Simulation summary

Crystal, Space group, Case, Method, Result
MgRh6Cu, C2/m, -, DFT (PBEsol), heat of formation -0.07 eV atom⁻¹
Cu2Ni, P-3m1, -, WC, mean density of states in a window of roughly ±0.2 eV centred on EF 0.589 states/eV per atom; avg. Fermi velocity vF 4.806 10⁵ m/s
Ga2BPAs2, Imm2, +1% biaxial strain in the (001) plane, HSE06 hybrid DFT, electron effective mass m* 0.30 m_0
GeC2N4, Pn-3m, -, DFT (PBEsol), mean atomic volume 23.2 Å³ per atom